Computed values

Q: What does r²SCAN on HSE06 geometries give for the (Al_Ti–Ga_Ti) defect complex in rutile titanium(IV) oxide (charge -1, spin 1/2, about C1 symmetry, nucleus: Ti with 6 O at 1.88 to 2.01 Å, 4.52 Å from the atom with the most spin) (remark: this charge is never the stable one)?
A: The quadrupole coupling eQVzz/h of ⁴⁷Ti is -20.1 MHz and the net spin on the atom (in its Voronoi cell) is 0.000 electrons.